Compound, Case, Theory, Remark, Result
gas-phase TS for protolytic formation of Pt(CH₃O)Cl(CO)₂ from PtCl₂(CO)₂ and CH₃OH with release of HCl, step 1 of 2 on the singlet surface, ωB97X-D3(BJ), -, modulus of the imaginary frequency ω‡ 137 cm-1; Hirshfeld group charge Q of the atoms originating from the first reactant -0.08 e
monoclinic Ga₂O₃, "N on the O site (N(O)), 3-coordinated O site shared by two Ga tetrahedra, net charge +1, nitrogen shifted off the lattice site, phonon–carrier scattering omitted, N_defect = 1×10^20 cm^-3, orientation-averaged", r2SCAN + T-matrix and Boltzmann transport, this method missed its lab check on dopants that give free carriers; the defect's scattering is probably a little low, phonon thermal conductivity at 200 K 26.8 W m-1 K-1; phonon thermal conductivity at 400 K 12.3 W m-1 K-1; phonon thermal conductivity at 600 K 8.15 W m-1 K-1
the aqueous cleavage of the Si-Br bond of Si(SiH3)3-Br (a cluster model of silicon after a halogen's etch) by water (helped by NH3), "3 further explicit waters, etchant at 1 mol/L, direct path with no adduct", PBE0-D3(BJ)/SMD//B3LYP-D4, this method missed its lab check, "Gibbs energy change ΔG for forming the prereaction complex from the separated reactants at 25 °C 31.9 kJ/mol; relative Gibbs energy of the post-reaction complex (25 °C, separated reactants as zero) -46.8 kJ/mol"
free-standing (010) slab of polar orthorhombic (Pca21) ZrO₂ with 6 cation layers, "bare 1×2 slab, polar axis along c", r2SCAN+rVV10, not checked against measurements; the k-mesh can miss a band edge, "EA (bulk band edge, higher-vacuum-level surface) 3.96 eV; electron affinity from the bulk CBM at the surface with the lower vacuum level 3.26 eV"